Computed values

δ′-niobium nitride (P63/mmc), r2SCAN-optimized geometry by HSE06 + Boltzmann transport with a constant relaxation time (remark: the same calculation in r2SCAN missed its lab check on Hall coefficients for a constant mean free path; a component's sign depends on the scattering that is assumed) => ordinary Hall effect (OHE) coefficient in a weak a-axis magnetic field at 295 K (negative for electrons) 4.30 ×10⁻¹⁰ m³/C, ordinary Hall resistivity per unit field ρH/B at 295 K for weak B along c (negative for electron-like conduction) 4.34 ×10⁻¹⁰ m³/C, direction-averaged ordinary low-field Hall coefficient RH at 295 K (negative for electrons) 4.31 ×10⁻¹⁰ m³/C
clean Ru(0001), reaction Ru(C6H6)(chd) → C12H13Ru* + H* (by C-H scission; Ru(C6H6)(chd) = (benzene)(1,3-cyclohexadiene)ruthenium) at a full inhibitor layer of bis(dimethylamino)dimethylsilane (bound by SiMe2(NMe2)2 → SiC6H17N2* + ½ H2; 1.9 per nm²), less one molecule per cell,, 1.57 nm² supercell, gas pressure 10 Pa by transition-state theory on r2SCAN+rVV10 (remark: not checked against measurements; a higher saddle may lie on the way; with estimated vibrations) => Arrhenius activation energy of the reaction from the adsorbed state at 250 °C 0.20 eV, log10 of the frequency factor for reaction of the adsorbed molecule in s⁻¹ at 250 °C 13.1, log10 k_fwd (k_fwd in s⁻¹, adsorbed reactant) at 250 °C 11.2, log10(k_rev/s⁻¹) at 250 °C 6.8, log10 of the probability of reaction per gas-surface collision at 250 °C 0.0
solid Ti(C8H9)(C7H7) (C8H9 has SMILES C=CCc1ccc[cH-]1, C7H7 has SMILES C1=CC=C[CH-]C=C1), disordered molecular solid treated as ordered, P21/c symmetry, primitive cell of 4 formula units, packing assumed from the corresponding zirconium compound by PBE0-D4//rev-vdW-DF2 (remark: the same calculation in rev-vdW-DF2 missed its lab check on differences between like compounds) => electronic energy change on sublimation (no vibrational terms) 95.6 kJ/mol, molar enthalpy of sublimation at T = 298 K, taken as the electronic sublimation energy minus 2RT 90.6 kJ/mol, D4 term of the sublimation energy excluding zero-point and thermal effects 101.8 kJ/mol
AlN (aluminum nitride) (P63mc), wurtzite, (11-20)[0001] shear, all other stress components relaxed by r²SCAN (remark: past the first instability in r2SCAN) => bond distance r_Al–N (bond with the largest elongation, shear strain 28%) 1.993 Å, bond distance r_Al–N (bond with the largest elongation, shear strain 31.5%) 2.001 Å, bond distance r_Al–N (bond with the largest elongation, shear strain 35%) 1.926 Å
Gd,Ta co-doped antipolar orthorhombic Pbca Hf0.5Zr0.5O2 with 6.25% Gd and 6.25% Ta on the cation sites, no applied stress, one SQS realization with cell contents Hf14Zr14Gd2Ta2O64 by r2SCAN+rVV10 (remark: not checked against measurements) => min(apc, bpc, cpc) 5.028 Å, middle pseudocubic lattice parameter 5.081 Å, longest edge of the pseudocubic cell 5.247 Å
second transition state in the aqueous cleavage of the Si-O bond of Si(OSi(OH)3)F2-OSi(OH)3 (a cluster model of SiO2) by HF with H3O⁺, 3 further explicit waters, etchant at 1 mol/L, its parts already together, associative path; at this point: H transfer by B3LYP-D4/C-PCM => Si–O_LG distance (LG: leaving group) 1.857 Å, magnitude of the imaginary wavenumber 332 cm⁻¹
β-Si3N4 (0001) surface without adsorbates, surface N atom (bonded to 2 Si, and to S of the adsorbate; 0.2 Å below the adsorbate-free surface's top heavy atom) beside reacted EtSH (split into C2H5S (on N and Si) and H (on Si)), adsorbate coverage of 0.67 per nm² by PBEsol ΔSCF on r2SCAN+rVV10 geometries (remark: its lab check passed, but had no case like this; the surface is metastable, as it has a lower form; other products may be lower) => EB(N 1s) (adsorbate-free surface E_vac = 0, calibrated to one experimental line) 404.38 eV, nitrogen 1s core-electron binding energy shift (ΔCEBE) from the same level in the substrate 1.57 eV
the (433) twin boundary in C11b WSi2 by RPBE (remark: not checked against measurements) => interfacial work of separation 2.86 J/m2
indium gallium oxide (amorphous, 1 In per 1 Ga), O atom (bonded to 2 In and 1 Ga; to 3 In and 1 Ga without the defect; 2.07 Å from the defect) at an O vacancy (charge +2; the missing O was bonded to 4 In; nearest metals In at 2.1 Å, In at 2.2 Å, In at 2.5 Å, In at 2.7 Å and Ga at 3.7 Å) by HSE06 on r2SCAN geometries (remark: such values missed their lab check; a learned potential made the glass) => C_Q(¹⁷O) 5.13 MHz
the reaction AlH(CH3)I* → AlH(CH3)* + I* on Al-terminated Al3Ta(110) by r2SCAN+rVV10//rev-vdW-DF2 (remark: this method puts whole depositions too far uphill) => reaction energy with each species adsorbed separately 0.35 eV
additional H atom in a-Ta2N, 1 cell, minimum-energy site, neighbor distances d(Ta) = 1.96, 1.97, 2.02 Å, excl. ZPE by PBEsol on rescaled r2SCAN geometries (remark: not checked against measurements; a learned potential made the glass) => energy of solution per solute atom at the most favorable site with respect to gas-phase H2 -0.56 eV
InGaZnO4 (IGZO) (P2/m), vacant In site next to H in an interstitial position, q = -2 defect on the In lattice site with d(In–O) = 2.15–2.21 Å (×6), Ga/Zn row-ordered model by r²SCAN (remark: such values missed their lab check, which had only other elements) => mean initial-state In 3d binding energy shift of 2 atoms at 2.9 Å from the defect centre, relative to the pristine crystal -0.53 eV, Zn 2p binding energy shift relative to defect-free bulk in the initial-state approximation (single atom 3.1 Å from the defect centre) -0.29 eV, In 3d binding energy shift relative to defect-free bulk in the initial-state approximation (single atom 3.2 Å from the defect centre) -0.82 eV, In 3d binding energy shift relative to defect-free bulk in the initial-state approximation (single atom 3.3 Å from the defect centre) -0.82 eV, In 3d binding energy shift relative to defect-free bulk in the initial-state approximation (single atom 3.6 Å from the defect centre) -0.97 eV, In 3d binding energy shift relative to defect-free bulk in the initial-state approximation (single atom 3.7 Å from the defect centre) -0.97 eV
amorphous oxide with a metal composition of In:Ga:Zn = 1:4:1, Ga atom (neighbours O at 1.87, 1.94, 1.94, 1.97, 2.14 and 2.32 Å; nearest metal Ga at 2.90 Å; 4.03 Å from the defect) at interstitial H (charge 0; as a hydroxyl; nearest metals Ga at 2.1 Å, Ga at 2.4 Å, Zn at 2.4 Å, Ga at 2.6 Å and Ga at 3.3 Å) by LAK on r2SCAN geometries (remark: a learned potential made the glass; it may ionize in a larger cell; this form is never the stable one in HSE06) => spin-up minus spin-down s-electron count in the atomic PAW sphere 0.003 electrons, atomic p spin population (PAW sphere) 0.002 electrons, d-orbital spin population in the atom's PAW sphere 0.000 electrons
amorphous oxide with a metal composition of In:Ga:Zn = 2:1:3, O atom (neighbours Ga at 1.86 Å (which has 3 O), Zn at 2.02 Å (5 O), In at 2.39 Å (6 O), In at 2.41 Å (6 O); 2.91 Å from the defect) at an O vacancy (charge +1; the missing O was bonded to 1 In, 1 Ga and 2 Zn; nearest metals Ga at 1.8 Å, Zn at 2.2 Å, Zn at 2.3 Å, In at 2.5 Å and Zn at 3.5 Å) by HSE06 on r2SCAN geometries (remark: a learned potential made the glass; this form is never the stable one in HSE06) => spin-up minus spin-down s-electron count in the atomic PAW sphere 0.005 electrons, atomic p spin population (PAW sphere) 0.055 electrons
bare Rh(111), surface Rh atom (bonded to 9 Rh, and to Si of the adsorbate; 0.1 Å above the adsorbate-free surface's top heavy atom; one of 3 alike) beside reacted SiI4 (split into ISi (on Rh) and 3 × I (on Rh)), coverage 1.01 per nm² by PBEsol ΔSCF on r2SCAN+rVV10 geometries (remark: its lab check passed, but had no case like this; other products may be lower) => EB(Rh 3d5/2) (EF = 0, calibrated to one experimental line) 306.86 eV, rhodium 3d5/2 core-electron binding energy shift (ΔCEBE) from the same level in the substrate -0.35 eV
Ag (silver) (Fm-3m), freestanding [110]-oriented nanowire, 0.55 nm in diameter,, 4 atoms per unit cell, T = 300 K, transport along the wire axis by PBEsol on rescaled r2SCAN geometries (remark: not checked against measurements) => ballistic electrical conductance for a chemical potential shift of -0.2 eV 2.97 G₀, ballistic electrical conductance for a chemical potential shift of -0.1 eV 3.00 G₀, ballistic electrical conductance for a chemical potential shift of +0.1 eV 3.00 G₀, ballistic electrical conductance for a chemical potential shift of +0.2 eV 3.04 G₀